Calculated properties

compound	system	theory	remark	log10 of an upper bound on the high-pressure rate constant in s⁻¹ (200 °C)	log10 of an upper bound on the high-pressure rate constant in s⁻¹ (300 °C)	log10 of an upper bound on the high-pressure rate constant in s⁻¹ (400 °C)
gas-phase reaction Ag(hfac)(OH2) → Ag(hfac) + H2O	hfac: hexafluoroacetylacetonato	a collision-limit estimate on r2SCAN-D4//PBE0-D3(BJ)	not checked against measurements	9.1	10.4	11.3
gas-phase reaction Sn(NMe2)3(OiPr) → Sn(NMe2)2(OiPr) + NMe2	-	a collision-limit estimate on CCSD(T)//PBE0-D3(BJ)	not checked against measurements	-6.9	-2.1	1.2
gas-phase reaction Al(thd)3 → Al(thd)2 + thd	thd: 2,2,6,6-tetramethyl-3,5-heptanedionato	a collision-limit estimate on ωB97M-V//PBE0-D3(BJ)	not checked against measurements; the program warned about an electronic state	-33.3	-23.5	-16.7
the gas-phase reaction Se(iBu)Cl → SeCl + iBu	-	a collision-limit estimate on ωB97M(2)//PBE0-D3(BJ)	not checked against measurements	-10.8	-5.6	-1.9